{"compound": "amorphous Al2O3 on SnO(001)", "system": "Sn atom (bonded to 4 O at 2.13 to 2.23 Å and 1 Al at 2.96 Å; 1.9 Å into the SnO from the interface) in a stack", "method": "r2SCAN ΔSCF on HSE06+D3(BJ) geometries", "remark": "atoms' shifts narrowly missed their lab check; one small model of the interface", "tin 3d binding energy minus its average over the interior of the SnO [eV]": -0.04}
{"compound": "beta-Si3N4", "space_group": "P63/m", "system": "O on N's site next to a vacancy of N, in its lowest form at each charge", "method": "hybrid DFT (HSE06)", "remark": "not checked against measurements", "relaxation volume ΔV_rel of the 0 charge state [Å3]": -0.6, "slope of the defect formation energy versus biaxial strain in the (001) plane (tensile positive) for charge state 0 [meV/%]": -77, "strain derivative of the defect formation energy for uniaxial stress along [100] (tensile strain positive), charge state 0, minimum over defect orientations [meV/%]": -179, "rate of change of the formation energy with uniaxial-stress tensile strain along [100], q = 0, highest value over orientations [meV/%]": 161}